Computed values

We ran r²SCAN with semicore states on an O atom (bonded to 1 In and 3 Zn at 1.98 to 2.21 Å) in amorphous InGaZnO4 (pristine, quenched model 5) (remark: such values missed their lab check; a learned potential made the glass) and found that its NQCC C_Q for ¹⁷O is 4.07 MHz.